| formula | system | method | remark | result |
|---|---|---|---|---|
| vacant O site near the boundary between non-crystalline Al2O3 and non-crystalline In3GaZn2O8 | 0.6 Å into the amorphous In3GaZn2O8 from interface 2, at a site bonded to 1 Al + 1 Ga + 1 In | DFT-HSE06 | one site in one model; one charge is only metastable; the glass itself may hold the carrier; this method missed its lab check | (+1/0) charge transition level above the VBM of amorphous In3GaZn2O8 2.29 eV; trap depth below the conduction band of amorphous In3GaZn2O8, +1/0 transition -0.02 eV; (+1/0) charge transition level above the VBM of amorphous Al2O3 2.80 eV; trap depth below the conduction band of amorphous Al2O3, +1/0 transition 2.64 eV |
| Mg-on-In substitutional defect near the amorphous HfO2/amorphous In3GaZn2O8 heterointerface | 3.2 Å into the amorphous In3GaZn2O8 from interface 1 | HISS | one site in one model; the same calculation in HSE06 missed its lab check | (+1/-1) charge transition level above the VBM of amorphous In3GaZn2O8 1.58 eV |